First-principles data

body-centered cubic W, Cu on a lattice site (Cu$_{\mathrm{W}}$), 1-in-32 replacement by RPBE (remark: doubtful: it includes the strain energy of another functional's geometry) -> substitution energy E$_{sub}$ 1.48 eV
GaCsS$_{2}$-mC16, (001)-oriented surface, 16.6-Å-thick slab by r²SCAN (remark: doubtful: it includes the strain energy of another functional's geometry) -> surface energy 0.43 J/m^2
open-framework Si (Si24) in Cmcm, neutral lattice vacancy (V$_{\mathrm{Si}}$) (site 1 of 3), relative to the pure elements, supercell of 36 atoms by SCC-DFTB (tight binding) (remark: doubtful) -> formation energy 4.21 eV
TiSSe in P63mc, sheet, 5 layers by PBE+D3(BJ) -> mean nearest-neighbor separation 2.453 Å, separation of the outermost nuclei along the surface normal 26.65 Å, mean spacing of neighbouring layers 5.913 Å
wurtzite GaP in P63mc, (10-10) surface, 16.6 Å film by r²SCAN -> mean nearest-neighbor separation 2.330 Å, z$_{max}$ − z$_{min}$ of the slab's atomic positions 14.81 Å, min. internuclear distance 2.244 Å
wurtzite AlN in P6$_{3}$mc, (10$\bar{1}$0)-oriented surface, 10.8-Å-thick slab by PBE+D3 (remark: doubtful: it includes the strain energy of another functional's geometry) -> surface energy 2.47 J/m^2
MnP-type NiSi in Pnma, (100)-oriented surface, 7.6-Å-thick slab by GGA-PBEsol -> electronic density of states at the Fermi level N(E$_{F}$) 0.571 states/eV per atom
tetragonal WCaBa$_{2}$O$_{6}$ in I4/m, neutral Ca vacancy (V$_{\mathrm{Ca}}$), relative to the pure elements, supercell of 40 atoms by GGA-PBE (remark: doubtful: it includes the strain energy of another functional's geometry) -> formation energy 9.06 eV
hexagonal ordered Ta$_{0.5}$Nb$_{0.5}$SeTe in P$\bar{6}$m2, Al-for-Nb substitution (Al$_{\mathrm{Nb}}$), 1-in-4 replacement by GGA-PBE -> mean density of states in a window of roughly ±0.4 eV centred on E$_{F}$ 0.691 states/eV per atom
monoclinic ordered Ge$_{1.5}$Si$_{1.5}$N$_{4}$ in Pm by GGA-PBEsol -> lattice parameter a 7.815 Å, b-axis lattice constant 2.995 Å, lattice parameter c 7.846 Å
ordered InP$_{0.5}$Sb$_{0.5}$, (11$\bar{2}$0) thin film, parent-cubic {110} orientation, with a thickness of about 9 Å by rVV10 -> E$_{vac}$ − E$_{CBM}$ 4.09 eV
trigonal MoTiN$_{2}$ in P$\bar{3}$m1, (10$\bar{1}$0)-oriented surface, 12.3-Å-thick slab by r²SCAN+SOC (remark: doubtful: it includes the strain energy of another functional's geometry) -> surface energy 1.55 J/m^2
orthorhombic BiAu$_{3}$ in Pmmn, (100)-oriented surface, 6.8-Å-thick slab by GGA-PBEsol -> surface energy 0.90 J/m^2
WMo3N2 in Imm2, (100) surface, 8.4 Å film by GGA-PBE -> mean nearest-neighbor separation 2.079 Å, z$_{max}$ − z$_{min}$ of the slab's atomic positions 6.656 Å, min. internuclear distance 1.985 Å
rhombohedral ordered Cd$_{0.4}$Zn$_{0.6}$S$_{0.8}$Te$_{0.2}$ in R3m, (11$\bar{2}$0)-oriented surface, 8.1-Å-thick slab by revPBE+D3 -> E$_{vac}$ − E$_{CBM}$ 3.44 eV
rhombohedral Ti$_{3}$N$_{2}$ in R$\bar{3}$c by rSCAN -> mean density of states in a window of roughly ±0.4 eV centred on E$_{F}$ 0.484 states/eV per atom
Sn2S3Te in Ima2 by PET-OMAD-S (machine-learned potential) -> volume per atom 24.9 A^3/atom
monoclinic Sn$_{2}$Si$_{5}$Ge$_{7}$ in Cm, Ga-for-Si substitution (Ga$_{\mathrm{Si}}$) (site 3 of 5), 1-in-15 replacement by vdW-DF-cx -> calculated energy gap between occupied and unoccupied states 0.000 eV
tetragonal ordered Mg$_{0.5}$Zn$_{0.5}$O in P$\bar{4}$m2, Al-for-Mg substitution (Al$_{\mathrm{Mg}}$), 1-in-8 replacement by GGA-PBE (remark: doubtful) -> substitution energy E$_{sub}$ -0.23 eV
double perovskite TaYBa$_{2}$O$_{6}$ in Fm$\bar{3}$m, (110)-oriented surface, 6.0-Å-thick slab by GGA-PBEsol -> mean nearest-neighbor separation 2.105 Å, z$_{max}$ − z$_{min}$ of the slab's atomic positions 5.091 Å, min. internuclear distance 1.851 Å
cubic PtCu$_{3}$ in Pm$\bar{3}$m by GGA-PBEsol -> VRH shear modulus G 62.11 GPa, VRH Young's modulus 168.6 GPa, enthalpy of mixing ΔH$_{mix}$ with respect to pure Fm$\bar{3}$m copper and Fm$\bar{3}$m platinum -130.6 meV atom⁻¹, Poisson's ratio (Voigt–Reuss–Hill average) 0.357, polycrystalline P-wave velocity 4.645 km/s, aggregate shear-wave velocity V$_{S}$ 2.189 km/s
ZrTiGeSi3 in C2, (100) surface, 8.7 Å film by GGA-PBE -> E$_{vac}$ − E$_{F}$ 4.04 eV
cubic ordered Al$_{0.75}$In$_{0.25}$Sb in P$\bar{4}$3m by GGA-PBE -> crystal density 4.477 g/cc, mean nearest-neighbor separation 2.725 Å, lattice parameter a 6.327 Å, average distance d$_{avg}$ from Al to the 4 nearest atoms 2.710 Å, average distance d$_{avg}$ from In to the 4 nearest atoms 2.832 Å
FeRu3 in P63/mmc, (0001) surface, 8.3 Å film by RPBE (remark: doubtful: it includes the strain energy of another functional's geometry) -> surface energy 2.54 J/m^2